Calculations on Al2B3P4As in R3m with MACE-MPA-0 (machine-learned potential) yield a single-crystal elastic constant C44 of 41.78 GPa, a Hill-averaged Poisson ratio of 0.291, a HV (empirical estimate) of 7.463 GPa, a polycrystalline P-wave velocity of 7.386 km/s, a polycrystalline shear wave velocity of 4.011 km/s and a θD^el of 535.3 K. Calculations on VPd2Cu in P4/mmm with SevenNet-0 (machine-learned potential) yield a single-crystal elastic constant C44 of 58.20 GPa, a Hill-averaged Poisson ratio of 0.367, a polycrystalline P-wave velocity of 4.494 km/s, a polycrystalline shear wave velocity of 2.059 km/s and a θD^el of 286.5 K.